Calculated properties

Formula  Space group  Functional  D$_{calc}$ [g/cm3]  E$_{hull}$ (compound itself excluded from the hull) [meV per atom]
Ge(NH$_{3}$)Br$_{2}$  P2$_{1}$/m, monoclinic  r²SCAN+D4  3.21  9